Mg3(AsO4)2 [Cmce] (ion: Cu, by: interstitial, charge: 2, directions: 1) was studied in HSE06 (on a learned potential's structures, which DFT didn't relax again where its forces were small, with any size correction from that potential's own relaxations, and in HSE06's lattice), where its migration barrier for interstitial Cu²⁺ along the easiest path, by HSE06 equals 1.05 eV.